| crystal | space group | system | functional | remark | result |
|---|---|---|---|---|---|
| Sb2F13(001) | P-1 | outermost layer F, subsurface F | r2SCAN+rVV10 | The work function lies outside the usual range, so it may be wrong | scalar surface stress ½ Tr f (positive if tensile) 0.0 N/m |
| Sr4RhTaO8 | Cmmm | - | r2SCAN with HSE06 band edges | - | n-type pinning energy below the conduction band minimum 1.37 eV |
| MgRh3Al2(001) | P4/mmm | outermost layer Mg, subsurface Rh | r2SCAN meta-GGA | - | vacuum work function 2.56 eV |
| orthorhombic SiS2 | Ibam | substitutional P on the Si site (P_Si) | r2SCAN+rVV10 with HSE06 band edges | - | (+/0) defect level above the top of the valence band 2.04 eV; (+/0) defect level below the bottom of the conduction band 1.80 eV; (0/-) defect level above the top of the valence band 2.37 eV; (0/-) defect level below the bottom of the conduction band 1.47 eV |
| NaSn2(PO4)3 | R-3c | Sb on Sn's site | r2SCAN with HSE06 band edges | - | ZPL energy for hole capture by the -1 charge state 3.26 eV; dFC (hole capture, initial charge state -1) 1.48 eV; average phonon energy ⟨ħω⟩ for hole trapping at a defect of charge -1 71 meV; classical NMP hole-capture barrier (initial charge state -1) 0.53 eV; PL band maximum ħω_max for radiative capture of a VBM hole in charge state -1 1.78 eV; emission bandwidth at 300 K for hole capture by a center of charge -1 0.82 eV |
| BaYAgSe3 | Cmcm | (130) surface, ending in Ag over BaSe, from the bulk band edges | r2SCAN+rVV10 | - | VBM depth below vacuum 4.37 eV |
| orthorhombic CuGeO3 | - | neutral Cu monovacancy (V_Cu), Cu-rich regime | r2SCAN+rVV10 | - | formation energy E_f 3.53 eV |
| α-Zn2V2O7 | C2/c | (11-1) surface, ending in O over O and ZnO, from the bulk band edges | r2SCAN meta-GGA | - | VBM depth below vacuum 7.39 eV |
| WOF4 | I4 | substitutional Nb on the W site (Nb_W) | r2SCAN+rVV10 with HSE06 band edges | further charges may be stable | PL FWHM (300 K, electron capture, initial charge 0) 0.85 eV |
| KSmP4O12(110) | C2/c | outermost layer O, subsurface Sm | r2SCAN meta-GGA | 4f levels left out | energy of occupied surface states above the valence band maximum 0.50 eV; scalar surface stress ½ Tr f (positive if tensile) -1.1 N/m |
| MgTiCo4(100) | F-43m | outermost layer half a layer of Mg, subsurface 2 Co | r2SCAN meta-GGA | - | scalar surface stress ½ Tr f (positive if tensile) 2.2 N/m |
| Al6Ge5 | R-3c | substitutional N on the Ge site (N_Ge), Wyckoff position 12c at (0, 0, 0.14) | r2SCAN with HSE06 band edges | further charges may be stable | number of unpaired electrons in the +1 charge state 0.00; number of unpaired electrons in the 0 charge state 1; number of unpaired electrons in the -2 charge state 1; number of unpaired electrons in the -3 charge state 0.00 |
| Cs4Mg3H10 | Cmce | substitutional Sc on the Mg site (Sc_Mg), Wyck. 8f, x/a = 0, y/b = 0.12, z/c = 0.84 | r2SCAN with HSE06 band edges | further charges may be stable | ZPL energy for hole capture by the 0 charge state 2.93 eV; dFC (hole capture, initial charge state 0) 0.64 eV; average phonon energy ⟨ħω⟩ for hole trapping at a defect of charge 0 129 meV; classical NMP hole-capture barrier (initial charge state 0) 2.07 eV; PL band maximum ħω_max for radiative capture of a VBM hole in charge state 0 2.30 eV; emission bandwidth at 300 K for hole capture by a center of charge 0 0.68 eV |
| Ge0.938Ag0.062S | Pnma | random alloy | r2SCAN+rVV10 | - | enthalpy of formation -0.25 eV atom⁻¹ |
| ScVO4 | Cmcm | Sc monovacancy (v_Sc) | r2SCAN with HSE06 band edges | further charges may be stable | (2+/+) defect level above the top of the valence band 0.94 eV; (2+/+) defect level below the bottom of the conduction band 3.69 eV; (+/-) defect level above the top of the valence band 1.22 eV; (+/-) defect level below the bottom of the conduction band 3.41 eV; (-/2-) defect level above the top of the valence band 1.56 eV; (-/2-) defect level below the bottom of the conduction band 3.06 eV |
| Ba3CaSi2 | Ibam | (110) surface, ending in Si over Ba | r2SCAN meta-GGA | - | mean E_surf 0.60 J/m^2; isotropic part of the mean tensile surface stress 0.1 N/m |
| Ca2PbBr6 | C2/m | - | r2SCAN+rVV10 | - | exfoliation energy normalised by in-plane area 10.2 meV/Å²; energy of exfoliation 55 meV/atom; depth of the monolayer valence band maximum below the vacuum level 7.33 eV |
| Al4SnO7 | Pmn21 | substitutional Si on the Al site (Si_Al), site 4b, x/a = 0.12, y/b = 0.17, z/c = 0 | r2SCAN with HSE06 band edges | - | number of unpaired electrons in the +1 charge state 0.00; number of unpaired electrons in the 0 charge state 1 |
| Sc2Se3 | P-3m1 | - | r2SCAN+rVV10 | - | V/N 24.5 A^3/atom |
| c-In2O3 | - | pair made of substitutional Al on the In site and substitutional Zn on the In site (Al_In–Zn_In) | HSE06 hybrid DFT | the host may rearrange around Al_In–Zn_In(+1) | defect magnetic moment μ in the q = +1 state 2 Bohr magnetons |
| Sr2PdAuIn4 | Amm2 | (001) surface, ending in Sr over 2 In and Pd | r2SCAN meta-GGA | - | vacuum work function 2.66 eV |
| CaZnF4(101) | I41/a | outermost layer F, subsurface Ca | r2SCAN meta-GGA | - | outward shift δz of outer F atoms with respect to mid-slab 0.12 angstrom |
| double perovskite Sr2NdTaO6 | - | substitutional Mg on the Nd site (Mg_Nd) | HSE06 hybrid DFT | 4f levels left out | (+/-) defect level above the top of the valence band 0.91 eV; (+/-) defect level below the bottom of the conduction band 4.36 eV |
| Hg3CdSe4(100) | Pmn21 | outermost layer HgCdSe2, subsurface Hg2Se2 and, on the other side, outermost layer Hg2Se2, subsurface HgCdSe2 | r2SCAN+rVV10 | - | mean E_surf 0.31 J/m^2; isotropic part of the mean tensile surface stress 0.2 N/m |
| GaAs | - | pair made of substitutional C on the As site and the H interstitial (C_As–H_i) | HSE06 hybrid DFT | - | association energy (positive = bound) for p-type limit, EF = Ev 1.42 eV; association energy (positive = bound) for EF = Ev + Eg/2 1.42 eV; association energy (positive = bound) for n-type limit, EF = Ec 0.54 eV; association energy (positive = bound) for neutral pair from neutral constituents 2.77 eV |
| alpha-quartz SiO2 | P3221 | pair made of substitutional C on the Si site and substitutional S on the O site (C_Si–S_O) | HSE06 hybrid DFT | C_Si–S_O can rearrange into a lower defect; the host may rearrange around C_Si–S_O(+2) | (2+/+) defect level above the top of the valence band 1.29 eV; (2+/+) defect level below the bottom of the conduction band 6.50 eV |
| CuGaP2Cl4 | Ccce | - | r2SCAN+rVV10 | - | bulk interlayer spacing 6.24 angstrom; shortest interlayer contact 3.50 angstrom |
| 24R-SiC | - | substitutional Al on the Si site (Al_Si), position 3a, x/a = 0, y/b = 0, z/c = 0.71 | r2SCAN with HSE06 band edges | further charges may be stable | number of unpaired electrons in the 0 charge state 1; number of unpaired electrons in the -1 charge state 0.00 |
| Ruddlesden–Popper Ba3Zr2O7 | - | Zr monovacancy (V_Zr) | r2SCAN with HSE06 band edges | further charges may be stable | number of unpaired electrons in the 0 charge state 0.00; number of unpaired electrons in the -3 charge state 1; number of unpaired electrons in the -4 charge state 0.00 |
| GdBiO4(110) | C2/c | outermost layer O, subsurface Bi, from the bulk band edges | r2SCAN meta-GGA | - | VBM depth below vacuum 5.62 eV |
| MgHg2Se3(100) | Imm2 | outermost layer MgHg2Se3, subsurface MgHg2Se3 | r2SCAN+rVV10 | - | outward shift δz of outer Hg atoms with respect to mid-slab -0.58 angstrom; outward shift δz of outer Mg atoms with respect to mid-slab -0.51 angstrom |
| LaZn2InAl(101) | I-4m2 | outermost layer Zn, subsurface Al and, on the other side, outermost layer Zn, subsurface In | r2SCAN meta-GGA | - | mean E_surf 1.27 J/m^2; isotropic part of the mean tensile surface stress 1.4 N/m |